{"formula": "Ni2NH", "sg": "P-4m2", "xc": "GGA-PBE", "remark": "doubtful", "electronic density of states near the Fermi level (within about 0.2 eV) [states/eV per atom]": 0.215}
{"formula": "In₃Pb₂Se₂", "sg": "R3̄m, no. 166", "xc": "r²SCAN", "electronic density of states near the Fermi level (within about 0.2 eV) [states/eV per atom]": 0.564}